Simulation summary

[HSE] tetragonal GeP [I4mm], neutral phosphorus on the germanium site (P_Ge), 32-atom cell, P-rich (remark: doubtful: it includes the strain energy of another functional's geometry): defect formation energy = 0.54 eV
[DFT-LDA] Ba-Ca-Ga compound BaCaGa [P4/nmm], neutral calcium on the barium site (Ca_Ba), 24-atom cell, from the pure elements (remark: doubtful: it includes the strain energy of another functional's geometry): defect formation energy = 0.47 eV
[MACE-MPA-0 (machine-learned potential)] ZrMo2Se4Te2, neutral molybdenum vacancy (V_Mo) (next to 3 Se and 3 Te) in a sheet, 27-atom cell, from the pure elements: defect formation energy = 2.61 eV
[GGA-PBEsol] La8Ge5Sn [I-4], neutral native germanium interstitial (Ge_i), 28-atom cell, from the pure elements: defect formation energy = 0.50 eV
[r²SCAN] RbK2SbBr6 [R3], neutral rubidium vacancy (V_Rb), 40-atom cell, from the pure elements: defect formation energy = 4.32 eV
[r²SCAN] sodium manganese oxide (NaMnO4) [P21/c], neutral oxygen vacancy (V_O) (site 4 of 4), 24-atom cell, from the pure elements: defect formation energy = 1.26 eV
[GGA-PBEsol] Sn3GeO8 [C222], neutral tin vacancy (V_Sn) (site 1 of 2), 36-atom cell, from the pure elements: defect formation energy = 11.52 eV
[r²SCAN] scandium indium nitride (ScInN2) [C2/c], neutral scandium on the indium site (Sc_In), 32-atom cell, from the pure elements: defect formation energy = -4.56 eV
[PET-OMat-S (machine-learned potential)] Zr-Cu-Al compound ZrCu7Al5 [Cm], neutral copper vacancy (V_Cu) (site 2 of 3), 26-atom cell, from the pure elements: defect formation energy = 1.28 eV
[TM] Sc-Ir compound Sc5Ir3 [P63/mcm], neutral scandium vacancy (V_Sc) (8-fold site), 32-atom cell, Ir-rich (remark: doubtful: it includes the strain energy of another functional's geometry): defect formation energy = 1.23 eV
[r²SCAN] vanadium aluminum nitride (V2AlN) [R-3m], neutral vanadium on the aluminum site, 28-atom cell, from the pure elements: defect formation energy = -0.35 eV
[r²SCAN] Al8NP7 [P-4m2], neutral oxygen interstitial (O_i), 64-atom cell, from the pure elements: defect formation energy = -2.10 eV